{"formula": "AgInSn(11-20) surface", "sg": "P3m1, trigonal", "case": "5.2 Å thick", "xc": "DFT-LDA", "remark": "doubtful", "D(E) averaged from about 0.2 eV below to about 0.2 eV above EF [states/eV per atom]": 0.409}
{"formula": "ordered PdGe₀.₅Si₀.₅(100) surface", "sg": "Pmn2₁, orthorhombic", "case": "7.0 Å thick", "xc": "DFT (PBE)", "D(E) averaged from about 0.2 eV below to about 0.2 eV above EF [states/eV per atom]": 0.374}
{"formula": "CoNiGeSi", "sg": "P21", "case": "(100) surface, 4.5 Å film", "xc": "revPBE", "D(E) averaged from about 0.2 eV below to about 0.2 eV above EF [states/eV per atom]": 0.613}
{"formula": "SrYCoO₄(100) surface", "sg": "I4mm, tetragonal", "case": "5.5 Å thick", "xc": "DFT (PBEsol)", "D(E) averaged from about 0.2 eV below to about 0.2 eV above EF [states/eV per atom]": 0.536}
{"formula": "MnCo(11-20) surface", "sg": "P-6m2, hexagonal", "case": "7.3 Å thick", "xc": "DFT (PBEsol)", "remark": "doubtful", "D(E) averaged from about 0.2 eV below to about 0.2 eV above EF [states/eV per atom]": 1.379, "near-EF spin polarization [%]": -3.35, "maximum local spin moment [μ_B]": 3.405}
{"formula": "TiRh(11-20) surface", "sg": "P-6m2, hexagonal", "case": "5.7 Å thick", "xc": "DFT (PBE)", "D(E) averaged from about 0.2 eV below to about 0.2 eV above EF [states/eV per atom]": 1.055}
{"formula": "Cd", "sg": "I4/mmm, tetragonal", "xc": "DFT (PBEsol)", "D(E) averaged from about 0.2 eV below to about 0.2 eV above EF [states/eV per atom]": 0.298, "⟨vF⟩ [10⁵ m/s]": 14.59}
{"formula": "Heusler LiPd₂Ga(110) surface", "case": "4.2 Å thick", "xc": "DFT-LDA", "D(E) averaged from about 0.2 eV below to about 0.2 eV above EF [states/eV per atom]": 0.363}